Simulation summary

Q: What does transition-state theory on optB88-vdW//r²SCAN+rVV10 give for the reaction [C4H9S]* + GaCl3 → Cl* + [C4H9S]GaCl2* at a full inhibitor layer of butanethiol (bound by BuSH → C4H9S* + ½ H2; 5.9 per nm²) on bare molybdenum(110) (surface cell area 1.54 nm², p = 10 Pa) (remark: not checked against measurements; from a constrained structure, not a true saddle; the top may be a constrained point on the way into the layer; with estimated vibrations)?
A: The Arrhenius activation energy of the reaction from the adsorbed state (250 °C) is 1.83 eV, the log10 of the rate constant of the reaction from the adsorbed state in s⁻¹ (250 °C) is -5.6, the log10 of the reverse rate constant in s⁻¹ (250 °C) is -7.4 and the log10 of the reaction probability per collision (250 °C) is -18.1.

Q: What does r²SCAN+rVV10 give for the reaction Al-N + H2 → Al-H + H-N of one molecule with one Al-N bond in non-crystalline AlN (at one 1.97 Å bond picked as typical, with the attacked Al bonded to 4 N, and the leaving N to 4 Al at angles of 89°, 107° and 112° to the bond, in the product) (remark: a learned potential made the glass; other bonds change too)?
A: The distance from the attacked Al to the leaving N is 3.01 Å, the distance from the attacked Al to the molecule's attacking H is 1.66 Å, the distance from the molecule's attacking H to the transferred H is 3.14 Å and the distance from the leaving N to the transferred H is 1.03 Å.

Task: estimate the r²SCAN on r²SCAN+rVV10 geometries result for the reaction Si-CH3 + H2O → Si-OH + CH4 of one molecule with one Si-CH3 bond in amorphous Si40C44H60 (SiC:H, [H] = 42 at.%) (for one 1.85 Å bond chosen for a low-energy transition state, attacked Si bonded to 4 C, leaving C bonded to 3 H and 1 Si at 105°, 111° and 116° to that bond) (remark: barely checked against measurements; the glass is a bond-switching model; probably about 0.2 eV too low, to judge by coupled cluster on molecules).
Answer: transition-state energy (relative to the free gas and the empty glass) 1.84 eV and activation barrier (from the molecule's lowest state beside the bond) 2.14 eV

Task: estimate the scalar-relativistic r²SCAN result for a free pair of neutral mercury and thallium atoms (most stable electronic state found within the spin-unrestricted approach).
Answer: expectation value of S² (1 Å apart) 0.75, expectation value of S² (1.1 Å apart) 0.76, expectation value of S² (1.2 Å apart) 0.76, expectation value of S² (1.3 Å apart) 3.76, expectation value of S² (1.4 Å apart) 3.76 and expectation value of S² (1.5 Å apart) 3.76

Q: What does optB88-vdW//rev-vdW-DF2 give for SiBr2CH3* → SiBrCH3* + Br* on the Si-terminated NbSi2(10-12) surface (remark: not checked against measurements)?
A: The reaction energy (each species adsorbed separately) is -0.39 eV.

Q: What does r²SCAN on r²SCAN+rVV10 geometries give for (Y_Hf, V_O) defect pair at the 180° domain wall parallel to (010) in the polar orthorhombic Pca2₁ phase of Hf0.5Zr0.5O2 (wall migration path with O inside its original cation tetrahedron, cation layers stacked alternately along c, same tetragonal pattern and aligned polar layers across the wall, defect (q = +1) on nonpolar parent sites (0, 0, 0) and (-0.25, -0.25, -0.25), O site of coordination number 3, one defect for every 53 Å² of wall) (remark: not checked against measurements)?
A: The barrier for the same area of wall without the defect is 0.158 eV.

Task: estimate the HSE06 hybrid DFT result for a substitutional fluorine impurity (F_O) in an amorphous oxide of In and Ga in the atomic ratio 2:1 (average of 3 substituted O sites with 2 In and 2 Ga neighbors) (remark: a learned potential made the glass; not checked against measurements; the sites that gave a value needn't be typical).
Answer: reaction energy of filling the O vacancy (negative if favourable) (from ½F2, charge 0 when empty and +1 when filled, Fermi level at the conduction band minimum) -4.56 eV

Task: estimate the r²SCAN + SOC + Boltzmann transport with a constant mean free path result for YPb3 (Pm-3m) (r²SCAN geometry) (remark: the same calculation in r2SCAN missed its lab check).
Answer: ordinary weak-field Hall coefficient at 295 K (negative if electron-like) 7.95 ×10⁻¹⁰ m³/C

Q: What does ωB97X-D3(BJ) give for gaseous W(vinyl)F5⁻ (doublet, anion of: pentafluoro(vinyl)tungsten)?
A: The largest F-W-F angle is 175 degrees.

Task: estimate the PBEsol + Kubo-Greenwood result for randomly distributed Ge_Si substitutional defects in WSi2 (tungsten disilicide) (I4/mmm) (mean over directions with stationary atoms, defect-to-lattice-site ratio 12.2:100, or 18% of the silicon positions) (remark: not checked against measurements; the extrapolation to zero broadening is over 20% unsure; the cells have too few levels near the Fermi level for a sure extrapolation; unreliable and perhaps mostly an artifact, as the method gives even the perfect crystal a sizable resistivity; the host has few or slow carriers, so it may be off severalfold).
Answer: residual resistivity 3.0 μΩ cm and residual resistivity per defect concentration 0.25 μΩ cm per % of sites

Task: estimate the HSE06 hybrid DFT result for oxygen interstitial (O_i) in amorphous InGaZnO4 (at a site where it rests at charge 0 as a peroxide ion, with O bonded to Ga at 2.04 Å, Zn at 2.16 Å, In at 2.27 Å, and O bonded to Ga at 2.06 Å, Ga at 2.15 Å, In at 2.42 Å) (remark: a learned potential made the glass; not checked against measurements, and a related check on crystals missed; a single hole may be bound too weakly; one site in one model).
Answer: transition level below conduction band (0/-1) 0.53 eV, transition level below conduction band (-1/-2) 1.08 eV, transition level above valence band (0/-1) 2.05 eV and transition level above valence band (-1/-2) 1.50 eV

Task: estimate the r²SCAN+rVV10 result for Ru substituting for Mo in free-standing monolayer 2H-MoSe2.
Answer: most stable charge with Fermi level in mid gap 0.00 e

Task: estimate the r²SCAN+rVV10 result for the non-polar orthorhombic Pbcn polymorph of HfO2 with 3.12 cat.% Si and uncompensated vacancies on 3.12% of O sites (zero stress, one Hf31SiO62 special quasirandom structure (SQS)) (remark: not checked against measurements).
Answer: energy relative to the polar Pca21 phase 74.4 meV per formula unit

Task: estimate the HISS result for regular Zn-O bond near the a-HfO2/a-InGaZnO4 interface (0.4 Å into the amorphous HfO2 from interface 1, total charge 0, reaction: Zn-O + H2O → Zn-OH + H-O) (remark: one path at one site in one model; not checked against measurements).
Answer: forward barrier 1.56 eV, reverse barrier 1.88 eV and reaction energy (final less initial state) -0.32 eV

Q: What does r²SCAN+rVV10 give for the reaction O-[C4H12NSi]* + Zr(NMe2)4 → O-Zr(NMe2)3* + [C4H12NSi]NMe2 (Zr(NMe2)4 = tetrakis(dimethylamido)zirconium) at a full inhibitor layer of bis(dimethylamino)dimethylsilane (bound by SiMe2(NMe2)2 + H* → SiC4H12N* + C2H7N; 2.1 per nm²) on OH-terminated amorphous SiO2 (4.1 OH nm⁻²) (in-plane cell area 1.45 nm²) (remark: an unconfirmed saddle; one patch of a glass that a learned potential made; the slab has a lower form)?
A: The reacting Si-N distance at the transition state is 2.56 Å, the reacting Zr-O distance at the transition state is 2.86 Å, the reacting Si-O distance at the transition state is 1.75 Å and the reacting Zr-N distance at the transition state is 2.18 Å.

Q: What does binary-encounter-Bethe (BEB) theory on Hartree-Fock orbitals with an ωB97M-V threshold give for gaseous TiF4(NH3) (name: amminetetrafluorotitanium) (remark: not checked against measurements; Hartree-Fock's electronic state may differ from DFT's)?
A: The total electron-impact ionization cross section at 200 eV is 8.30 Å², the total electron-impact ionization cross section at 500 eV is 5.52 Å² and the total electron-impact ionization cross section at 1000 eV is 3.52 Å².

Task: estimate the scalar-relativistic MP2 result for a free pair of neutral tellurium and tungsten atoms (lowest-lying state found, measured from the free-atom dissociation limit) (remark: not checked against measurements; lacks spin-orbit coupling, which matters here).
Answer: interaction energy (1.8 Å apart) 6.210 eV and interaction energy (2.4 Å apart) -2.879 eV

Q: What does r²SCAN+rVV10 give for polar o-Hf0.5Zr0.5O2 with 6.25% of the cations replaced by La and 1.56% of the O sites left vacant as compensation ((001) film, -2% biaxial strain, Hf15Zr15La2O63 SQS cell, homogeneous polarization switching via Pbcm with O crossing the cation planes) (remark: not checked against measurements)?
A: The switching barrier is 128.9 meV per formula unit, the energy of the reversed state relative to the start, with the dopants left in place is 4.6 meV per formula unit and the spontaneous polarization (half the charge switched along c) is 63.7 μC/cm².

Task: estimate the ωB97M-V//ωB97X-D3(BJ) result for the gas-phase dissociation NiHF → NiH + F (remark: not checked against measurements).
Answer: bond dissociation energy at 0 K 4.28 eV

Task: estimate the HSE06 on r²SCAN geometries result for a Ga atom (neighbours O at 1.80, 1.87 and 1.90 Å; H at 1.59 Å; nearest metal In at 3.03 Å; 1.59 Å from the defect) at an O vacancy holding one H (charge -1; as H on metal; the missing O was bonded to 2 In and 1 Ga; nearest metals Ga at 2.0 Å, In at 2.7 Å, In at 3.0 Å, In at 3.1 Å and In at 3.4 Å) in amorphous InGaZnO_x (In/Ga/Zn molar ratio 10/1/1) (remark: such values missed their lab check; a learned potential made the glass; it may ionize in a larger cell; metals trap two of the electrons, and in HSE06 such forms are almost never as stable as charge +1; includes a lasting rearrangement of the glass).
Answer: quadrupole coupling C_Q of ⁷¹Ga -18.7 MHz and field-gradient asymmetry η 0.43

Task: estimate the B2GP-PLYP-D3(BJ)//ωB97X-D3(BJ) result for the gas-phase ion-pair dissociation e⁻ + SiF2(OSiH3) → SiF(OSiH3)⁺ + F⁻ + e⁻ (remark: not checked against measurements).
Answer: thermochemical threshold energy at 0 K 10.60 eV

Task: estimate the r2SCAN meta-GGA result for Ag on Hf's site in monoclinic HfO2 (P21/c) (charge -1) (remark: such values missed their lab check, which had only other elements).
Answer: initial-state Hf 4f binding-energy shift from the perfect crystal (one atom 3.0 Å from the defect's centre) -0.05 eV, initial-state Hf 4f binding-energy shift from the perfect crystal (one atom 3.3 Å from the defect's centre) -0.08 eV, initial-state Hf 4f binding-energy shift from the perfect crystal (one atom 3.5 Å from the defect's centre) -0.40 eV, initial-state Hf 4f binding-energy shift from the perfect crystal (mean over 2 atoms 3.6 Å from the defect's centre, the lower in value of 2 sorts there) -0.29 eV, initial-state Hf 4f binding-energy shift from the perfect crystal (one atom 3.6 Å from the defect's centre, the higher in value of 2 sorts there) -0.17 eV and initial-state Hf 4f binding-energy shift from the perfect crystal (one atom 3.9 Å from the defect's centre) -0.54 eV

Task: estimate the LAK on r²SCAN geometries result for 3C-SiC:Bi (F-43m, [Bi] = 1.8×10²¹ cm⁻³, 3.7% of Si sites) (periodic charge-neutral doping, pristine r2SCAN lattice constants, SOC not included) (remark: not checked against measurements).
Answer: Fermi level above the conduction band edge (undoped host with as many electrons in jellium) 0.699 eV

Q: What does DFT (PBEsol) give for perovskite SrTiO3 with 1 Ta for Ti and 1 N for O in 4 formula units (lowest arrangement found, stress-free, space group P4, pseudocubic axes a ≤ b ≤ c, single domain at 0 K and fixed strain) (remark: the same calculation in r2SCAN+rVV10 missed its lab check; the cell is polar, so this may be a frozen ferroelectric's response; omits the quantum motion that keeps real SrTiO3 non-polar)?
A: The permittivity between fields of ±1 MV/cm (along b) is 153, the polarization induced by 1 MV/cm (along b) is 13.46 μC/cm² and the energy density stored at 1 MV/cm (along b) is 5.64 J/cm³.